Simulation summary

We ran r2SCAN on rubidium iodate (RbIO₃) (I4̄3m) and found that its ⟨ħω_LO⟩ is 29 meV.